First-principles data

We ran DFT (r2SCAN) on Ti$_2$MnPdPt$_2$Al$_2$ (space group P$\bar{4}$m2, tetragonal) and found that its quadrupole coupling size (Mn) is 1.30 MHz, its highest NQR line (Mn) is 0.390 MHz, its field gradient Vzz (Pd) is 1.26 ×10²¹ V/m², its field gradient's asymmetry (Pd) is 0.00, its quadrupole coupling size (Pd) is 20.0 MHz and its highest NQR line (Pd) is 6.01 MHz.